TiO₂ in its rutile form, biaxially strained (101) film, ε = -1%, space group P21/c / r²SCAN+rVV10 (remark: not checked against measurements) / strain energy relative to the unstrained cell 7.8 meV per formula unit / average biaxial stress (+ tensile, − compressive) -4.2 GPa